Simulation summary

Compound, Method, Remark, AF thermal conductivity at 600 K [W m⁻¹ K⁻¹]
a-Ga₈Sb₄₈Te₄₄, r2SCAN+rVV10, a learned potential made the glass; this method failed its lab check; its conductivities tend to be low, 0.152